Simulation summary

* CaLa2YFe (P4/mmm): DFT (r2SCAN) maximum ρλ over the transport axes 42.4 ×10⁻¹⁶ Ω m²
* Hf$_{6}$Sb$_{2}$Sn (P$\bar{6}$2m): DFT (r2SCAN) maximum ρλ over the transport axes 59.5 ×10⁻¹⁶ Ω m²